Simulation summary

- ordered AlP0.25As0.5Sb0.25 (space group Pmm2), (001) biaxial strain, ε = +1%: PBEsol lowest zone-center optical phonon frequency (negative if imaginary) 66.60 cm⁻¹
- MgCoAu (space group Amm2): SevenNet-0 (machine-learned potential) lowest zone-center optical phonon frequency (negative if imaginary) 72.89 cm⁻¹
- LiNa2CuSe2 (space group P-6m2), -0.5% biaxial strain in the (0001) plane: SevenNet-l3i5 (machine-learned potential) lowest zone-center optical phonon frequency (negative if imaginary) 53.03 cm⁻¹
- ordered Mg0.5Cd0.5S0.5Se0.5 (space group R3m), uniaxial strain ε = -2.4% along [0001]: PBEsol lowest zone-center optical phonon frequency (negative if imaginary) 45.57 cm⁻¹